First-principles data

## HfVO4 [C2/m]
r²SCAN+U results
enthalpy of formation: -3.13 eV/atom

## TaW2Ge [P42/n]
r2SCAN meta-GGA results
cell volume per atom: 16.0 Å^3/atom

## tetragonal Ru3Si [P4/mmm]
r2SCAN meta-GGA results
enthalpy of formation: -0.20 eV/atom

## orthorhombic BaMnSc2S5 [Pnnm]
r²SCAN+U+rVV10 results
net magnetization: 0.00 μB per atom

## cubic Sc2Fe3Co [P4_332]
r2SCAN meta-GGA results
K0: 127 GPa

## rhombohedral HfSe2 [R-3m], without spin polarization
r²SCAN+rVV10 results
cell volume per atom: 25.9 Å^3/atom

## monoclinic Ag2VO(SO4)2 [Cc]
r²SCAN+U+rVV10 results
G: 18 GPa
Young's modulus: 47 GPa

## tetragonal InGa3Sb4 [P-42_1m]
r²SCAN+rVV10 results
theoretical density: 5.64 g cm⁻³
energy above the convex hull of competing phases: 5 meV per atom
cohesive energy (E_coh): 3.07 eV/atom

## monoclinic Co2NbMoS6 [C2/m]
r²SCAN+rVV10 results
max. atomic moment: 2.13 μB
saturation magnetisation μ_0M_s: 0.00 T
magnitude of the spin polarisation of the Fermi-level density of states: 0.00 %
ferromagnetic stabilization energy relative to the lowest competing magnetic order: -57 meV per magnetic atom

## hexagonal Ti2TaS5 [P6_3/mmc]
r²SCAN+rVV10 results
cell volume per atom: 18.7 Å^3/atom

## cubic Sc3VCr2CH [Fd-3m]
r2SCAN meta-GGA results
theoretical density: 4.18 g cm⁻³
energy above the convex hull of competing phases: 226 meV per atom
cohesive energy (E_coh): 4.34 eV/atom
D(EF): 0.25 per eV per atom

## rhombohedral Hf2Zr2Mo3Mn5 [R-3m]
r2SCAN meta-GGA results
net magnetization: 0.00 μB per atom

## monoclinic La2CoAs4 [Pm]
r2SCAN meta-GGA results
G: 43 GPa
Young's modulus: 108 GPa

## (11-20)-oriented rhombohedral Ru2SeS3 surface [R-3]
r²SCAN+rVV10 results
remark: may be polar
surface energy σ: 1.77 J/m2

## monoclinic LiFe3Mo2O8 [C2/m]
r²SCAN+U, by a search for non-collinear orders results
M_tot (noncollinear): 2.13 μB per formula unit

## monoclinic HfMoFe5Al3 [C2/m], double counting: fixed, bands: pbesol, kelvin: 600
PBEsol+DMFT at 600 K with a fixed double counting results
percentage of magnetic-ion-derived states at the poorer edge of the DMFT gap Eg, reported as 0 if Eg is zero or set by a wide band: 0.00 %

## (010)-oriented orthorhombic Ba5Ti2Tc2O13 surface [Cmcm]
r2SCAN meta-GGA results
surface energy σ: 0.42 J/m2

## MgSbTe [P4/mmm]
r²SCAN+rVV10 results
theoretical density: 4.94 g cm⁻³
energy above the convex hull of competing phases: 250 meV per atom
cohesive energy (E_coh): 2.81 eV/atom
D(EF): 0.11 per eV per atom

## LiBH4 [P-421m]
r2SCAN meta-GGA results
enthalpy of formation: -0.35 eV/atom
expt.: LiBH4 (Pnma): formation enthalpy -45.6 kcal/mol (298 K)

## Pr4RuPt7 [R-3m]
r2SCAN meta-GGA results
Pt d-projected density of states at the Fermi level: 0.39 per eV per Pt atom

## orthorhombic Cu2SiO3 [Cmc2_1]
r2SCAN meta-GGA results
enthalpy of formation: -1.62 eV/atom

## tetragonal Pb3ZrO5 [I4mm]
r²SCAN+rVV10 results
theoretical density: 8.33 g cm⁻³
energy above the convex hull of competing phases: 98 meV per atom
cohesive energy (E_coh): 5.30 eV/atom

## double perovskite Sr2FeWO6
r²SCAN+U results
G: 52 GPa
Young's modulus: 140 GPa

## MgMn2Rh2P4 [P21/m]
r²SCAN+rVV10 results
enthalpy of formation: -0.64 eV/atom

## trigonal CaMgMo2N4 [P-3m1]
derived from AFQMC on cohesion (with the RPA's size correction) results
electron correlation contribution to the cohesive energy: 3.73 eV/atom

## Zn2GaMoO5 [R3m]
r²SCAN+U results
enthalpy of formation: -1.91 eV/atom

## orthorhombic NbSeF2 [Immm]
r²SCAN+rVV10 results
enthalpy of formation: -2.36 eV/atom

## trigonal IrSe2 [P-3m1], without spin polarization
r²SCAN+rVV10 results
calculated E_gap: 0.15 eV
expt.: IrSe2 (Pnma): optical gap 1.0 eV (300 K, direct, approximate)

## Mn4Pd3Pt [I4/mmm], (101) surface
r2SCAN meta-GGA results
surface energy σ: 1.62 J/m2

## cubic CsFeSiO4 [F-43m]
r2SCAN meta-GGA results
theoretical density: 3.61 g cm⁻³
energy above the convex hull of competing phases: 37 meV per atom
cohesive energy (E_coh): 5.41 eV/atom

## SrBr2 [Pnma]
HSE06 hybrid DFT results
calculated smallest direct gap: 5.64 eV

## tetragonal Mn4Ni [I4/m]
r2SCAN meta-GGA results
max. atomic moment: 3.73 μB
saturation magnetisation μ_0M_s: 0.00 T
magnitude of the spin polarisation of the Fermi-level density of states: 0.00 %
ferromagnetic stabilization energy relative to the lowest competing magnetic order: -132 meV per magnetic atom